Calculated properties

LiSO₃F (lithium fluorosulfonate) (space group C2/m), (001) biaxial strain, ε = +1.5% / DD-RSH-CAM / calculated lowest direct band-gap energy E_dir 12.04 eV
CaYRh₂ (space group P4/mmm) / r2SCAN / lattice constant a 3.399 angstrom / unit cell dimension c 6.872 angstrom / mass density 7.004 g/cm3 / average nearest-neighbor distance 2.924 angstrom
GeSi₁₁ (space group Pmm2) / r²SCANh / calculated lowest direct band-gap energy E_dir 1.328 eV
Cd₃Zn₃S₂Se₄ (space group P3m1) / optB86b-vdW+U / harmonic average of the effective mass of holes over crystal directions 0.298 mₑ